crystal & symmetry & method & remark & net magnetic moment μ [μB/atom] \\
\hline
Co2Be7Si2 & Pm & PBE & - & 0.0 \\
AgYCdTe3 & R3m, rhombohedral & r2SCAN+rVV10 & - & 0.0 \\
Co2RhPt2 & P4/m & r2SCAN & - & 1.1 \\
RbFe2Se3 & Cmcm & r2SCAN+rVV10 & - & 0.0 \\
SrCaPb & F-43m & r2SCAN & - & 0.0 \\
LuBiWO$_{6}$ & C2/m & HSE06 & - & 0.0 \\
Ag2Fe2TeSe3 & C2 & r2SCAN & - & 0.0 \\
LiBO$_{2}$ & Pmc2$_{1}$ & r2SCAN+rVV10 & - & 0.0 \\
TiTaNb & Pnma & r2SCAN & - & 0.0 \\
Li$_{2}$ErYTe$_{4}$ & R-3m & r2SCAN+rVV10 & 4f moments left out & 0.0 \\
YbTa$_{4}$Ge$_{4}$ & P-1 & r2SCAN & - & 0.0 \\
PtGaAl & I4/mmm & r2SCAN & - & 0.0 \\
FePt2Al3 & P-3m1 & r2SCAN & - & 0.0 \\
HgCrF$_{6}$ & R-3 & PBE & - & 0.0 \\
Ce$_{4}$B$_{2}$N$_{5}$ & C2/m & PBE & - & 0.2 \\
RbMnCl$_{3}$ & Pnma & r2SCAN+U+rVV10 & - & 0.0 \\